Simulation summary

Within B3LYP-D4/C-PCM with no outer waters, [In(C₅H₈NO₂)(H₂O)₄]²⁺ dissolved in water (octahedral, singlet, ligand bound by 1 amine N and 1 carboxyl O; ligand, in any protonation state: L-prolinate) is found to have a length of the bond between In and the carboxyl O of the ligand of 2.132 Å, a r(In–N_amine) of 2.229 Å, a length of the shortest In–OH₂ bond of 2.211 Å and a longest In–O(H2O) bond of 2.243 Å.